Simulation summary

## GeNi₃PdSi₃ in Pm
DFT (PBEsol) results
remark: doubtful: it includes the strain energy of another functional's geometry
ΔHf: -0.51 eV/atom

## C₂GeSi in P3m1
SevenNet-l3i5 (machine-learned potential) results
ΔHf: 0.08 eV/atom